Simulation summary

a-InGaO (In:Ga = 1:5), O atom (bonded to 1 In and 3 Ga; 2.81 Å from the defect) at an O vacancy (charge 0; the missing O was bonded to 3 Ga; nearest metals Ga at 1.5 Å, Ga at 1.6 Å, Ga at 2.3 Å, In at 3.1 Å and Ga at 3.4 Å) / HSE06 on r2SCAN geometries (remark: such values missed their lab check; a learned potential made the glass) / nuclear quadrupole coupling constant C_Q of ¹⁷O: -0.84 MHz
an O vacancy near the interface of amorphous ZrO2 on amorphous Al2O3, 0.1 Å into the amorphous Al2O3 from interface 1, total charge +1, reaction: H in the O vacancy → the vacancy + H on a nearby anion / HSE06 + transition-state theory with a kT/h prefactor (remark: one path at one site in one model; an end point may not be fully relaxed; the reactants have a lower arrangement; not checked against measurements) / lg(k_f/s⁻¹), ZPE-corrected, at 125 °C: -11.9 / lg(k_f/s⁻¹), ZPE-corrected, at 400 °C: -1.5
3C-SiC (F-43m) with Ge on 3.12% of the Si sites (1.5×10²¹ cm⁻³), periodic array of neutral dopants, at the undoped r2SCAN lattice, no spin-orbit coupling / TASK on r2SCAN geometries (remark: not checked against measurements) / doping-induced valence band edge shift (aligned at the host cores): 0.012 eV / valence-band-edge spectral weight after doping: 99 % / percentage contribution of germanium to the valence band maximum (VBM): 1.3 % / doping-induced conduction band edge shift (aligned at the host cores): 0.024 eV / conduction-band-edge spectral weight after doping: 99 % / Ge-projected weight of the conduction-band edge: 2.5 %
polar orthorhombic (Pca21) HfO2 with uncompensated vacancies on 3.12% of the O sites, (111) film at -2% biaxial strain, Hf32O62 cell, uniform polarization reversal with oxygen crossing the cation planes, through Pbcm / PBEsol (remark: the same calculation in r2SCAN+rVV10 missed its lab check; real films switch at far lower fields) / ideal coercive field from the steepest point of the switching energy profile, forward: 15.4 MV/cm / intrinsic coercive field for backward switching, from the steepest slope of the energy path: 15.4 MV/cm
TiN(100) (clean surface), C atom (in C4H12NSi; bonded to 3 H and Si; one of 2 alike) of the adsorbed product of the step SiMe2(NMe2)2 → SiMe2(NMe2)* + NMe2*, θ = 0.86 nm⁻² / r2SCAN ΔSCF on r2SCAN+rVV10 geometries (remark: its lab check passed, but had no case like this; the product may have lower forms; the hole is probably overscreened in this small cell) / C 1s core-level binding energy relative to E_F (calibrated against one experimental peak): 284.79 eV
gas-phase dissociation SiH3(vinyl)⁺ → SiH2(vinyl)⁺ + H / ωB97M-V//ωB97X-D3(BJ) (remark: not checked against measurements) / ΔE_diss(0 K): 1.17 eV
Si2N2O/Si(001), Si dangling bond (backed by three Si, a centre of the Pb family) near the interface, 0.8 Å into the Si from interface 1, total charge 0, reaction: Si• + NH3 → Si-NH2 + H / r²SCAN (remark: one path at one site in one model; the released atom ends up bonded, not free; the bonds that change differ from those named; the products have a lower arrangement; the end differs between HSE06 and r2SCAN; only H's modes are counted; not checked against measurements) / zero-point energy correction to the forward activation energy, with hydrogen: -0.213 eV / zero-point energy contribution to the forward reaction barrier for deuterium: -0.150 eV / zero-point vibrational energy correction to the reverse activation barrier, ordinary hydrogen (¹H): -0.123 eV / ΔZPE‡_rev (D): -0.087 eV / zero-point vibrational energy (ZPVE) correction to the energy of reaction, with H: -0.090 eV / change in reaction energy due to zero-point energy, deuterated: -0.064 eV
the reaction AlHCl2* → AlCl2* + H* on Rh(111) / rev-vdW-DF2 / transition-state Al–H bond length for the bond being broken: 2.30 Å / magnitude of the imaginary frequency at the transition state in the rigid-slab approximation: 321 1/cm / total net Bader charge of the adsorbed species in the TS geometry: 0.58 e
α-cristobalite SiO2(101) slab bearing 4.9 single silanols (≡Si-OH) per square nanometer of surface, band of the bend of OH bonded to Si (mixed with the Si-O stretch of OH bonded to Si; 2 modes per cell) at the reacting site before the step O-HfCl3* + NH3 → O-HfCl2(NH2)* + HCl (earlier: HfCl4 binds at O-H and loses Cl as HCl), simulation cell of 1.6 nm² / PBEsol (remark: not checked against measurements) / IR intensity per cell with the field normal to the surface: 86 km/mol
rutile (TiO2), H_i-H_i complex, charge 0, spin 1, about C1 symmetry, nucleus: Ti with 6 O at 1.99 to 2.04 Å, 5.46 Å from the atom with the most spin / HSE06 (remark: hardly checked against measurements for such a metal; much of the isotropic part may be the PAW potential's error; the orbital term is left out, and may be large) / ⁴⁷Ti Fermi contact term a_iso: 14.7 MHz
gas-phase dissociation PhPO3H2⁺ → Ph⁺ + PO(OH)2, parent molecule: phenylphosphonic acid / ωB97M-V//ωB97X-D3(BJ) (remark: not checked against measurements) / ΔE_diss(0 K): 3.28 eV
ZnS(111) in F-43m, 18.7 Å slab, relaxed (1×1) cell, cleaved between planes 2.34 Å apart, Zn- and S-terminated faces, topmost S atom of the S-terminated face / r²SCAN (remark: may depend on the slab's thickness) / vertical shift from the bulk lattice site (positive towards the vacuum): 0.05 Å / in-plane displacement from the bulk position: 0.00 Å / partial charge from Bader analysis: -0.77 e / nearest S–Zn separation: 2.32 Å
HfCp(NMe2)3 adsorbed on bare monoclinic HfO2(-111), 0.76 intact molecules per nm² / r2SCAN+rVV10 / total Bader charge summed over the adsorbate atoms, net of nuclear charge: 0.08 e / VL shift upon adsorption: -0.66 eV
Si(111), with one H on each top Si atom, etch step (*Si)SiF3 + HF(g) + H2O(g) → *SiH + H2O(g) + SiF4(g) (HF breaking the last Si-Si back bond, with H2O as the proton's relay; once the site has reacted with 2 HF), 1.15 nm² cell / HSE06-D3(BJ)//r2SCAN+rVV10 with a ωB97M-V cluster correction (remark: not checked against measurements) / combined adsorption energy of the two reactant molecules before reaction (negative = exothermic): -0.71 eV / reaction energy from the separated reactants to the adsorbed products, before desorption: -1.53 eV
In-Ga-Zn oxide (amorphous, 10:1:1 metal atomic ratio), O atom (bonded to 3 In at 2.06 to 2.11 Å), melt-quench model no. 2, without defects / HSE06 on r2SCAN geometries (remark: such values missed their lab check; a learned potential made the glass) / nuclear quadrupole coupling constant C_Q of ¹⁷O: 6.44 MHz
α-Al2O3 in R-3c, Mn_Al, defect charge +1, spin magnetic moment 3 μ_B / r²SCAN / manganese–oxygen distance for the 3 closest oxygen neighbors: 1.87 Å / longitudinal force constant Φ_L(Mn–O) for the 3 O atoms nearest to Mn: 9.6 eV/Å² / manganese–oxygen separation for the 4th to 6th closest neighbouring oxygen atoms: 1.93 Å / k_stretch(Mn–O) for the 4th–6th nearest O: 6.2 eV/Å²